Simulation summary

Cu2LiSbSe4 [#121] / MACE-MPA-0 (machine-learned potential) (remark: without LO-TO splitting) / highest zone-center phonon frequency 314 cm⁻¹
ScInS3 [Cmc21] / PET-OMAD-S+D3(BJ) (machine-learned potential) / formation energy -1.33 eV per atom
AlGa2In3P6 [#6] / GGA-PBEsol / mean electron effective mass 0.10 electron masses
AgAl4Co2Ru [#139] / HSE / formation energy -0.42 eV per atom